Computed values

LDA gives ScRh2Si2 [#139] a density of electronic states g(E) within roughly 0.2 eV on either side of the Fermi level of 0.416 states/eV per atom.

TM predicts that Bi substituting for S (site 2 of 3) in monoclinic Ga2S3 [Cc] (1 in 18) (remark: doubtful: it includes the strain energy of another functional's geometry) has an energy of substitution of 2.33 eV.

HSE06 predicts that a Sr dopant on a La site in CaLaPdCu [#216] (1-in-8 replacement) (remark: doubtful) has an energy of substitution of 0.56 eV.

PET-OMat-S (machine-learned potential) predicts that a neutral Si vacancy (site 5 of 7) in Sn5Si7 [Pmm2] (24-atom cell, Sn-rich) has a formation enthalpy of 2.27 eV.

PET-OMat-S+D3(BJ) (machine-learned potential) gives ZrMoN2 [P31m] a frequency of the lowest Γ-point optical mode (negative values denote imaginary frequencies) of 189.0 cm-1.

SevenNet-0 (machine-learned potential) gives TiGeO4 [P21/c] a cell volume per atom of 10.2 Å3/atom.

PBEsol gives CeIrIn5 [P4/mmm] a cell length a of 4.650 Å and a c of 7.400 Å. In the lab, it shows a = 4.674, c = 7.501 Å (tetragonal).

r2SCAN gives a Cd dopant on a Pd site (site 2 of 2) in NaPd3Ge2 [#74] (1-in-18 replacement) an energy of substitution of 1.71 eV.

rev-vdW-DF2 gives a neutral vacant As site (next to 2 As and 1 Pd) in Ca3Pd2As4 [#12] (simulation box of 36 atoms) a density of electronic states g(E) within roughly 0.4 eV on either side of the Fermi level of 0.344 states/eV per atom.

PBEsol gives a Zr dopant on a Ti site in Ti2MnF9 [#164] (Zr doping level: 16.7%) a density of electronic states g(E) within roughly 0.4 eV on either side of the Fermi level of 0.398 states/eV per atom, a spin polarization near the Fermi level of 79.16 %, a total spin moment m_s of the cell of 18 μ_B and a highest spin magnetic moment among all atomic sites of 4.272 μ_B.

rSCAN predicts that a neutral vacant Te site (site 1 of 2) in PbSn2Te3 [#71] (30-site supercell, all Δμ = 0 relative to the elemental phases) (remark: doubtful: it includes the strain energy of another functional's geometry) has a formation enthalpy of 2.15 eV.

PET-OMAD-S+D3(BJ) (machine-learned potential) predicts that Mg2AlGaTe2Se3 [#12] has a ΔE_f of -0.69 eV atom⁻¹.

PET-OMat-S (machine-learned potential) gives TiVGe [#139] a ΔE_f of -0.57 eV atom⁻¹.

PBEsol+SOC predicts that HoCu2In [#225] has a calculated VBM–CBM gap of 0.00 eV.

HSE06 predicts that CoRh7Al8 [#227] (two widely spaced dopants) has a density of electronic states g(E) within roughly 0.4 eV on either side of the Fermi level of 0.200 states/eV per atom.

r2SCAN predicts that a (010) slab of LaPdCuSn2 [#11] (slab thickness = 8.9 Å) has an average nearest-neighbor distance of 2.745 Å, an extent of the slab's atomic coordinates along the surface normal of 7.214 Å and a closest atom–atom distance of 2.571 Å.

r2SCAN predicts that the (100) surface of BaMgAgGe2 [I-4m2] (6.8 Å film) has a vacuum work function of 3.54 eV.

PBEsol gives CaGa2Sn [P4/mmm] a density of electronic states g(E) within roughly 0.4 eV on either side of the Fermi level of 0.460 states/eV per atom.

rev-vdW-DF2 predicts that Pt3Cu4 [#146] has a density of electronic states g(E) within roughly 0.4 eV on either side of the Fermi level of 0.740 states/eV per atom.

HSEsol predicts that a (010) slab of Ga2Ti2O7 [#14] (slab thickness = 4.9 Å) has a calculated lowest direct bandgap of 4.579 eV.

rev-vdW-DF2 predicts that Hf4TaNbSe6Te6 [#1] (remark: doubtful: it includes the strain energy of another functional's geometry) has a formation energy referenced to the Cm phases of Hf2TaSe3Te3 and Hf2NbSe3Te3 of -0.877 meV/atom.

BEEF-vdW gives the (110) surface of Ag2CuIn4 [C2/m] (8.1 Å film) (remark: doubtful: it includes the strain energy of another functional's geometry) a specific surface energy of 0.62 J m-2.

r2SCAN predicts that a neutral B interstitial in V5B2C [I4/mcm] (32-atom cell, from the pure elements) has a formation enthalpy of 0.64 eV.

r2SCAN+D3(BJ) gives a Hf dopant on a Ta site (6-fold site) in ZrTa2 [#194] (1-in-24 replacement) (remark: doubtful: it includes the strain energy of another functional's geometry) an energy of substitution of 0.56 eV.

PBEsol gives Ag5Cu3 [#107] a bulk elastic modulus of 133 GPa.

HSE06 predicts that La4Cu4O4SSe3 [#99] has a calculated largest gap near E_F of 2.762 eV and a calculated gap between the highest occupied and lowest unoccupied levels of 2.762 eV.

PBEsol gives a (100) slab of CeCuOTe [#129] (slab thickness = 12.1 Å) a net spin moment of 0.25 μB per atom.

MACE-MPA-0 (machine-learned potential) gives a (110) slab of MgIr2In [#225] (slab thickness = 11.1 Å) a specific surface energy of 1.56 J m-2.

r2SCAN+rVV10 gives Li substituting for Cu (next to 4 Ag and 8 Al) in AgCu3Al12 [Fmmm] (1 in 6) an energy of substitution of -0.12 eV.

PBEsol predicts that a neutral La-on-Sn antisite in La2SnGe2 [P4/mbm] (30-atom cell, from the pure elements) has a formation enthalpy of 0.38 eV.

r2SCAN+rVV10 gives Ba substituting for Sr in SrFe2OSe2 [Pmmn] (1 in 4) (remark: not the ground state) a total spin moment m_s of the cell of 32 μ_B and a highest spin magnetic moment among all atomic sites of 3.366 μ_B.

r2SCAN+D3(BJ) predicts that Br substituting for Te (site 3 of 3) in Pt5Se7Te3 [P1] (1 in 6) has a cell length a of 3.822 Å, a b lattice parameter of 6.447 Å, a c of 14.22 Å, an average distance from the impurity site to the 3 nearest atoms of 2.660 Å and a lattice volume change on a per-atom basis of -0.113 %.